DFT results

CdMg2Se2Te [Cmc21]
functional: DFT-PBEsol
E_form: -0.9 eV atom⁻¹

A15 V3Ge [Pm-3n], +2.4% shear strain between [001] and [110]
functional: DFT-HSE06
density of states within about 0.2 eV of the Fermi energy: 0.947 states/eV per atom
strain-induced change in total energy: 0.073 meV per atom
τ_shear: 0.986 GPa

Sr4ZnCdBi4 [Cm]
functional: DFT-r2SCAN
smallest first-neighbour distance of cadmium: 2.935 angstrom
longest center-to-vertex distance in the Cd coordination polyhedron: 3.084 angstrom

Ti3Fe2Pd [P4/mmm]
functional: DFT-r2SCAN
density of states within about 0.4 eV of the Fermi energy: 0.606 states/eV per atom

RbGaF4 [P4/mmm]
functional: DFT-PBEsol
remark: without LO-TO splitting
maximum zone-center phonon frequency (no LO-TO splitting): 595 1/cm

Ti5NbC3N3 [P3m1]
functional: SG4
density of states within about 0.4 eV of the Fermi energy: 0.330 states/eV per atom

RbK2TlBr4 [P2/m], +3.6% biaxial strain in the (001) plane
functional: DFT-r2SCAN
atomic volume: 39 Å³/atom

In3GaSe2S2 [R3m], +2% biaxial strain in the (0001) plane
functional: rVV10
remark: doubtful: the gap is so narrow that the bands may be crossed or inverted
calculated bandgap: 0.1 eV

In4NP2As [R3m]
functional: GFN1-xTB (tight binding)
bulk modulus K: 61 GPa

GaSc2AlN4 [Pmmm]
functional: SevenNet-0 (machine-learned potential)
min. optical phonon freq. at Γ (imag. as negative): -166.7 1/cm

carborundum (SiC) [Imm2], +0.75% biaxial strain in the (010) plane
functional: PBE0
calculated bandgap: 1.9 eV
measured: unstrained SiC (6H, P63mc): band gap = 3.02 eV (298 K)

MgCd3Zn2Se6 [P3m1]
functional: TM
calculated bandgap: 1.1 eV

In3AlPAs3 [R3m], +3% uniaxial strain along [1-100], other dimensions held
functional: r²SCAN+D4
strain-induced change in total energy: 8.256 meV per atom
applied uniaxial stress (σ > 0 for tension): 3.314 GPa

LaBiCu2O2Te2 [P4mm]
functional: DFT-r2SCAN
min. optical phonon freq. at Γ (imag. as negative): 11.41 1/cm

VMo2N3 [R32]
functional: LAK
atomic volume: 10 Å³/atom

trigonal Se [P3121], at 6 GPa
functional: DFT (LDA)
calculated bandgap: 0.0 eV
measured: Se (grey (trigonal), P3121) at ambient pressure: band gap = 1.8 eV

CdNi2Ga [P4/mmm]
functional: DFT-PBEsol
atomic volume: 13 Å³/atom

NbCu3 [Pm-3m]
functional: DFT-HSE06
remark: without LO-TO splitting
maximum zone-center phonon frequency (no LO-TO splitting): 162 1/cm

CoIr3Sb4Te4 [R3]
functional: DFT-HSE06
density ρ: 10.51 g cm⁻³
⟨d_NN⟩: 2.608 angstrom
lattice constant a: 8.997 angstrom
cell parameter along the c axis: 11.04 angstrom
mean nearest-neighbour (NN) distance of iridium for a coordination number of 6: 2.651 angstrom
mean nearest-neighbour (NN) distance of cobalt for a coordination number of 6: 2.592 angstrom

NbCoGa2 [P4/mmm], -2% uniaxial strain along [100]
functional: DFT-r2SCAN
atomic volume: 14 Å³/atom

Cu2ZnCl4 [I-42m]
functional: DFT-HSE06
min. optical phonon freq. at Γ (imag. as negative): 43.92 1/cm

Cs2PtH2 [I4/mmm]
functional: DFT-r2SCAN
ε_s: 9

Sr2CoZnO2Se2 [P3m1], -1.5% uniaxial strain along [11-20], other dimensions held
functional: DFT-HSE06
remark: not the ground state; without LO-TO splitting
maximum zone-center phonon frequency (no LO-TO splitting): 634 1/cm

Al2BPAs2 [P3m1], +1% biaxial strain in the (0001) plane
functional: DFT (LDA)
atomic volume: 19 Å³/atom

Nb4V3Mo2 [P-3m1]
functional: DFT-r2SCAN
min. optical phonon freq. at Γ (imag. as negative): 110.0 1/cm

BeZnSe2 [Pna21]
functional: DFT-r2SCAN
remark: without LO-TO splitting
maximum zone-center phonon frequency (no LO-TO splitting): 511 1/cm

CaLaAsS [R3m]
functional: DFT-r2SCAN
m_e*: 0.35 mₑ

W2Nb2GeSi7 [P4mm]
functional: r²SCAN+SOC
atomic volume: 14 Å³/atom

Cu3Co4Ge2 [P-3m1]
functional: DFT-PBEsol
elastic stiffness coefficient c13: 122.3 GPa
elastic stiffness coefficient c33: 356.8 GPa
elastic stiffness coefficient c44: 65.30 GPa
maximum local spin moment: 0.799 μ_B
ν (Hill average): 0.345
longitudinal acoustic velocity (polycrystalline average): 5.621 km/s

TiIrCu4 [F-43m]
functional: r²SCAN-L
density of states within about 0.2 eV of the Fermi energy: 0.808 states/eV per atom

ScPdCdZn [F-43m]
functional: DFT-PBEsol
elastic stiffness coefficient c44: 45.21 GPa
free-carrier plasma energy averaged over all directions: 5.306 eV
product of resistivity and electron mean free path, averaged over directions: 10.37 10⁻¹⁶ Ω m²
ν (Hill average): 0.408

MgInNO [Pmc21]
functional: TASK
calculated lowest direct bandgap: 1.718 eV